Simulation summary

[r²SCAN+rVV10] orthorhombic Ag2HfGeO5 (space group Pna21): enthalpy of formation = -1.93 eV/atom